Compound & Space group & Case & Functional & Result \\
\hline
BaSi$_{2}$ (11$\bar{2}$0) surface & #191 & 12.3 Å film & r2SCAN+SOC & density of states within about 0.2 eV of the Fermi level 0.319 states/eV per atom \\
TiGeO$_{4}$ & #65 & neutral antisite germanium on the titanium sublattice, 24-atom cell, from the pure elements & SevenNet-0 (machine-learned potential) & defect formation energy 4.53 eV \\